Task: estimate the optB88-vdW//rev-vdW-DF2 result for the reaction Al(CH$_{3}$)$_{3}$Cl* + Ta(CH$_{3}$)$_{3}$Cl* → Ta(CH$_{3}$)$_{4}$Cl* + Al(CH$_{3}$)$_{2}$Cl* on the Al-terminated Al$_{3}$Ta(110) surface (remark: this method puts whole depositions too far uphill).
Answer: reaction energy (each species adsorbed separately) 0.34 eV

Task: estimate the r2SCAN+rVV10 on rescaled rev-vdW-DF2 geometries result for substitutional O on one Al site 5.8 Å below the Al-terminated RuAl(100) surface (O relaxes off the site) (remark: the same calculation in rev-vdW-DF2 missed its lab check on pure metals).
Answer: substitution energy (O taken from gaseous H2O minus H2, Al returned to solid Al) 4.98 eV

Task: estimate the HSE06 on r2SCAN geometries result for an O atom (bonded to 1 In, 1 Ga and 1 Zn; 3.95 Å from the defect) at an O vacancy (charge 0; the missing O was bonded to 1 Ga and 2 Zn; nearest metals Zn at 1.6 Å, Ga at 1.6 Å, Zn at 2.2 Å, Zn at 2.6 Å and Ga at 3.3 Å) in amorphous In-Ga-Zn oxide (In:Ga:Zn = 1:3:6) (remark: such values missed their lab check; a learned potential made the glass).
Answer: quadrupole coupling C_Q of ¹⁷O 5.49 MHz

Task: estimate the r2SCAN on r2SCAN+rVV10 geometries result for intact adsorbed Cl2 on clean amorphous InGaZnO$_{4}$ (coverage 0.86 per nm²) (remark: one small patch, and a learned potential made the glass; partly dissociated, with a bond stretched by over 18%; at best metastable, as a reacted form is lower).
Answer: shift of the vacuum level by the adsorbate (relative to the adsorbate-free surface) -0.02 eV